Calculated properties

formula; symmetry; case; theory; remark; result
amorphous gallium zinc oxide (Ga:Zn = 2:1 in atomic ratio) with interstitial oxygen; -; at a site where it rests at charge 0 as a peroxide ion, with O bonded to Ga at 1.90 Å, and O bonded to Zn at 2.05 Å, Zn at 2.08 Å, Ga at 2.19 Å, Fermi level at the conduction band minimum, against ½O2; DD-PBE0; "a learned potential made the glass; not checked against measurements, and a related check on crystals missed; one site in one model"; formation energy (charge 0) 0.87 eV
wurtzite GaN; P63mc; P substitutional on N complexed with a Mn substitutional on Ga (P_N–Mn_Ga), charge +2, spin 1, about C3v symmetry, nucleus: Ga with 4 N at 1.93 to 1.95 Å, 5.77 Å from the atom with the most spin, mean of 6 alike; r²SCAN on HSE06 geometries; "the isotropic part lacks core polarization; in a test radical the isotropic part was over 25% off the all-electron value"; "isotropic ⁶⁹Ga hyperfine coupling a 2.19 MHz; axial ⁶⁹Ga hyperfine coupling b (A∥ = a + 2b) 0.20 MHz"